Simulation summary

free-standing TiO₂ in the rutile structure (P42/mnm, (101) slab, thickness = 6 cation layers), at +2% biaxial strain, bare
functional: r2SCAN+rVV10
remark: not checked against measurements; these methods wrongly put other TiO2 phases below rutile
energy relative to the bulk rutile (P42/mnm) phase without strain: 408.5 meV per cation
energy of the equally strained crystal that it was cut from relative to the bulk rutile (P42/mnm) phase without strain: 30.1 meV per cation